compound  system  method  remark  result
gaseous IrMe2  name: dimethyliridium  CCSD(T)//ωB97X-D3(BJ)  not checked against measurements; a ground state's spin is unsure  adiabatic electron affinity 1.18 eV; anion vertical detachment energy 1.14 eV
an extra Mo atom in hydrogenated amorphous silicon nitride (SiN:H) with 20% H  Fermi level at mid-gap  HSE06 on r²SCAN geometries  not checked against measurements; the glass is a bond-switching model; no lower charge was tried  most stable charge state 1 e